Calculations on wz-GaN ((0001) film strained biaxially by +1%, no domain walls) with DFT-LDA (remark: not checked against measurements) yield a piezoelectric constant d33,f of a clamped film (along its normal) of 2.37 pm/V.

With GGA-PBEsol, we obtain for wz-AlN:Mg,Hf with 16.7% Mg and 16.7% Hf as percentages of all cation sites ((0001) layer biaxially strained by -3%, one quasi-random Al₃₂Mg₈Hf₈N₄₈ structure, one polar domain) (remark: the same calculation in r2SCAN+rVV10 missed its lab check) a piezoelectric constant d33,f of a clamped film (along its normal) of 5.31 pm/V.

Calculations on polar orthorhombic (Pca21) Hf0.5Zr0.5O2 with uncompensated vacancies on 3.12% of the O sites ((111) film at 0% biaxial strain, one quasi-random Hf16Zr16O62 cell, single domain, axis 1 the long one and 3 along the polarization as counted from fluorite) with DFT-LDA (remark: not checked against measurements) yield a piezoelectric constant d33,f of a clamped film (along its normal) of -2.29 pm/V.

Calculations on La-substituted polar orthorhombic ZrO₂ with La on 6.25% of cation sites and 1.56% of the O sites vacant to compensate it (single-domain (111) epitaxial film at +1% in-plane biaxial strain, single Zr₃₀La₂O₆₃ SQS, 1 ∥ long axis, 3 ∥ polarization defined relative to the fluorite phase) with r²SCAN (remark: not checked against measurements) yield a piezoelectric constant d33,f of a clamped film (along its normal) of -2.64 pm/V.

Calculations on V,N-codoped polar orthorhombic Hf₀.₅Zr₀.₅O₂ (Pca2₁) with V on 12.5% of cation sites and N on 6.25% of anion sites (0 GPa, Hf₁₄Zr₁₄V₄O₆₀N₄ quasirandom supercell, single configuration, single domain, 1-axis on the long axis, 3-axis on the polarization vector as defined from cubic fluorite) with GGA-PBEsol (remark: not checked against measurements) yield a piezoelectric constant d33,f of a clamped film (along c) of -5.86 pm/V.

Calculations on Hf₀.₅Zr₀.₅O₂ in the polar orthorhombic Pca2_1 phase (single-domain (111) epitaxial film at -2% in-plane biaxial strain, single Hf₁₆Zr₁₆O₆₄ SQS, 1 ∥ long axis, 3 ∥ polarization defined relative to the fluorite phase) with r2SCAN+rVV10 (remark: not checked against measurements) yield a piezoelectric constant d33,f of a clamped film (along its normal) of -3.10 pm/V.

Calculations on wurtzite-structure GaN with 33.3% of its cation sites occupied by In ((0001) layer biaxially strained by -2%, one quasi-random Ga₃₂In₁₆N₄₈ structure, one polar domain) with GGA-PBEsol (remark: the same calculation in r2SCAN+rVV10 missed its lab check) yield a piezoelectric constant d33,f of a clamped film (along its normal) of 1.91 pm/V.

Calculations on Mg-substituted polar orthorhombic HfO₂ with Mg on 3.12% of cation sites and 1.56% of the O sites vacant to compensate it (single-domain (111) epitaxial film at -1% in-plane biaxial strain, single Hf₃₁MgO₆₃ SQS, 1 ∥ long axis, 3 ∥ polarization defined relative to the fluorite phase) with DFT-LDA (remark: not checked against measurements) yield a piezoelectric constant d33,f of a clamped film (along its normal) of -1.70 pm/V.

With GGA-PBEsol, we obtain for wurtzite GaN with Ca on 8.33% of the cation sites and Si on 8.33% of the cation sites ((0001) film at -2% biaxial strain, one quasi-random Ga40Ca4Si4N48 cell, single domain) (remark: the same calculation in r2SCAN+rVV10 missed its lab check) a piezoelectric constant d33,f of a clamped film (along its normal) of 1.26 pm/V.

Calculations on wurtzite-structure ZnO with 16.7% of its cation sites occupied by Mg ((0001) layer biaxially strained by -1%, one quasi-random Zn₄₀Mg₈O₄₈ structure, one polar domain) with DFT-LDA (remark: the same calculation in r2SCAN+rVV10 missed its lab check) yield a piezoelectric constant d33,f of a clamped film (along its normal) of 5.03 pm/V.

Calculations on polar orthorhombic (Pca21) ZrO2 ((111) film at -1% biaxial strain, single domain, axis 1 the long one and 3 along the polarization as counted from fluorite) with DFT-LDA (remark: not checked against measurements) yield a piezoelectric constant d33,f of a clamped film (along its normal) of -2.45 pm/V.

With DFT-LDA, we obtain for orthorhombic (oIII, Pca2_1) Hf₀.₅Zr₀.₅O₂ with 1.56% of its oxygen sites left vacant without charge compensation (single-domain (111) epitaxial film at -2% in-plane biaxial strain, single Hf₁₆Zr₁₆O₆₃ SQS, 1 ∥ long axis, 3 ∥ polarization defined relative to the fluorite phase) (remark: not checked against measurements) a piezoelectric constant d33,f of a clamped film (along its normal) of -3.34 pm/V.

With r2SCAN+rVV10, we obtain for wurtzite-structure GaN with 50% of its cation sites occupied by Sc ((0001) layer biaxially strained by +2%, one quasi-random Ga₂₄Sc₂₄N₄₈ structure, one polar domain) (remark: this method missed its lab check) a piezoelectric constant d33,f of a clamped film (along its normal) of 29.92 pm/V.

Calculations on wurtzite-structure Al₀.₆₇Sc₀.₃₃N with 8.33% of its cation sites occupied by Y ((0001) layer biaxially strained by -2%, one quasi-random Al₂₈Sc₁₆Y₄N₄₈ structure, one polar domain) with r2SCAN+rVV10 (remark: this method missed its lab check) yield a piezoelectric constant d33,f of a clamped film (along its normal) of 8.40 pm/V.

With GGA-PBEsol, we obtain for wurtzite AlN with Mg on 25% of the cation sites and Ta on 12.5% of the cation sites ((0001) film at -2% biaxial strain, one quasi-random Al30Mg12Ta6N48 cell, single domain) (remark: the same calculation in r2SCAN+rVV10 missed its lab check) a piezoelectric constant d33,f of a clamped film (along its normal) of 5.92 pm/V.

Calculations on orthorhombic (oIII, Pca2_1) ZrO₂ with 1.56% of its oxygen sites left vacant without charge compensation (monodomain (001) film under -2% biaxial epitaxial strain, Zr₃₂O₆₃ cell, long axis along 1, polarization (relative to fluorite) along 3) with DFT-LDA (remark: not checked against measurements) yield a piezoelectric constant d33,f of a clamped film (along its normal) of -3.67 pm/V.

Calculations on Be-substituted polar orthorhombic Hf₀.₅Zr₀.₅O₂ with Be on 3.12% of cation sites and 1.56% of the O sites vacant to compensate it (single-domain (111) epitaxial film at +2% in-plane biaxial strain, single Zr₁₆Hf₁₅BeO₆₃ SQS, 1 ∥ long axis, 3 ∥ polarization defined relative to the fluorite phase) with DFT-LDA (remark: not checked against measurements) yield a piezoelectric constant d33,f of a clamped film (along its normal) of 1.51 pm/V.

Calculations on Sr-substituted polar orthorhombic HfO₂ with Sr on 6.25% of cation sites and 3.12% of the O sites vacant to compensate it (single-domain (111) epitaxial film at -2% in-plane biaxial strain, single Hf₃₀Sr₂O₆₂ SQS, 1 ∥ long axis, 3 ∥ polarization defined relative to the fluorite phase) with GGA-PBEsol (remark: not checked against measurements) yield a piezoelectric constant d33,f of a clamped film (along its normal) of -5.72 pm/V.

With GGA-PBEsol, we obtain for wz-AlN:Mg,Zr with 16.7% Mg and 16.7% Zr as percentages of all cation sites ((0001) layer biaxially strained by -2%, one quasi-random Al₃₂Mg₈Zr₈N₄₈ structure, one polar domain) (remark: the same calculation in r2SCAN+rVV10 missed its lab check) a piezoelectric constant d33,f of a clamped film (along its normal) of 7.28 pm/V.

With HSE, we obtain for wurtzite Al₀.₆₇Sc₀.₃₃N with substitutional Be (8.33% of cations) and substitutional O (8.33% of anions) (fully relaxed, single Al₂₈Sc₁₆Be₄N₄₄O₄ SQS, single domain) (remark: the same calculation in r2SCAN+rVV10 missed its lab check; functionals disagree widely) a piezoelectric constant d33,f of a clamped film (along c) of 12.83 pm/V.

Calculations on Ba-substituted polar orthorhombic Hf₀.₅Zr₀.₅O₂ with Ba on 3.12% of cation sites and 1.56% of the O sites vacant to compensate it (single-domain (001) epitaxial film at +2% in-plane biaxial strain, single Zr₁₆Hf₁₅BaO₆₃ SQS, 1 ∥ long axis, 3 ∥ polarization defined relative to the fluorite phase) with r2SCAN+rVV10 (remark: not checked against measurements) yield a piezoelectric constant d33,f of a clamped film (along its normal) of -6.43 pm/V.

With r2SCAN+rVV10, we obtain for Ga-substituted polar orthorhombic Hf₀.₅Zr₀.₅O₂ with Ga on 6.25% of cation sites and 1.56% of the O sites vacant to compensate it (single-domain (001) epitaxial film at -3% in-plane biaxial strain, single Hf₁₅Zr₁₅Ga₂O₆₃ SQS, 1 ∥ long axis, 3 ∥ polarization defined relative to the fluorite phase) (remark: not checked against measurements; functionals disagree widely) a piezoelectric constant d33,f of a clamped film (along its normal) of -0.06 pm/V.

Calculations on wurtzite-structure GaN with 16.7% of its cation sites occupied by Sc ((0001) layer biaxially strained by +2%, one quasi-random Ga₄₀Sc₈N₄₈ structure, one polar domain) with DFT-LDA (remark: the same calculation in r2SCAN+rVV10 missed its lab check) yield a piezoelectric constant d33,f of a clamped film (along its normal) of 6.49 pm/V.

With GGA-PBEsol, we obtain for wurtzite GaN with Lu on 33.3% of the cation sites ((0001) film at +3% biaxial strain, one quasi-random Ga32Lu16N48 cell, single domain) (remark: the same calculation in r2SCAN+rVV10 missed its lab check) a piezoelectric constant d33,f of a clamped film (along its normal) of 14.63 pm/V.

With r²SCAN, we obtain for wurtzite-structure GaN with 16.7% of its cation sites occupied by Gd ((0001) layer biaxially strained by -3%, one quasi-random Ga₄₀Gd₈N₄₈ structure, one polar domain) (remark: the same calculation in r2SCAN+rVV10 missed its lab check) a piezoelectric constant d33,f of a clamped film (along its normal) of 1.45 pm/V.

Calculations on wurtzite-structure Al₀.₇₅Sc₀.₂₅N with 16.7% of its cation sites occupied by Ga ((0001) layer biaxially strained by -1%, one quasi-random Al₂₈Sc₁₂Ga₈N₄₈ structure, one polar domain) with r2SCAN+rVV10 (remark: this method missed its lab check) yield a piezoelectric constant d33,f of a clamped film (along its normal) of 6.09 pm/V.

Calculations on wurtzite Al0.75Sc0.25N with La on 16.7% of the cation sites ((0001) film at -3% biaxial strain, one quasi-random Al28Sc12La8N48 cell, single domain) with DFT-LDA (remark: the same calculation in r2SCAN+rVV10 missed its lab check) yield a piezoelectric constant d33,f of a clamped film (along its normal) of 4.95 pm/V.

Calculations on wurtzite-structure AlN with 8.33% of its cation sites occupied by In ((0001) layer biaxially strained by +2%, one quasi-random Al₄₄In₄N₄₈ structure, one polar domain) with DFT-LDA (remark: the same calculation in r2SCAN+rVV10 missed its lab check) yield a piezoelectric constant d33,f of a clamped film (along its normal) of 6.39 pm/V.

Calculations on wurtzite-structure AlN with 33.3% of its cation sites occupied by Sc ((0001) layer biaxially strained by -1%, one quasi-random Al₃₂Sc₁₆N₄₈ structure, one polar domain) with r2SCAN+rVV10 (remark: not checked against measurements) yield a piezoelectric constant d33,f of a clamped film (along its normal) of 9.13 pm/V.

Calculations on wurtzite GaN with In on 8.33% of the cation sites ((0001) film at -3% biaxial strain, one quasi-random Ga44In4N48 cell, single domain) with r2SCAN+rVV10 (remark: this method missed its lab check) yield a piezoelectric constant d33,f of a clamped film (along its normal) of 1.17 pm/V.

Calculations on Zn-substituted polar orthorhombic ZrO₂ with Zn on 3.12% of cation sites and 1.56% of the O sites vacant to compensate it (single-domain (001) epitaxial film at 0% in-plane biaxial strain, single Zr₃₁ZnO₆₃ SQS, 1 ∥ long axis, 3 ∥ polarization defined relative to the fluorite phase) with r2SCAN+rVV10 (remark: not checked against measurements) yield a piezoelectric constant d33,f of a clamped film (along its normal) of -4.10 pm/V.

With r2SCAN+rVV10, we obtain for wz-ZnO ((0001) film strained biaxially by -3%, no domain walls) (remark: not checked against measurements; may be wrong, to judge by measurements) a piezoelectric constant d33,f of a clamped film (along its normal) of 3.45 pm/V.